DFT results

## orthorhombic O3Sr2Zn (Immm, orthorhombic)
HSE12s results
computed minimum direct band gap: 2.692 eV